First-principles data

DFT (PBEsol) gives monoclinic RuCo4Ni2 [Cm] ((010) biaxial strain, ε = +0.8%) a DOS within ~0.2 eV of EF of 1.306 states/eV per atom, a spin polarization near EF of -31.57 %, a largest atomic spin magnetic moment of 1.614 Bohr magnetons, a ΔE vs. the undeformed cell of 1.596 meV/atom and an average in-plane stress (tensile positive) of 3.354 GPa.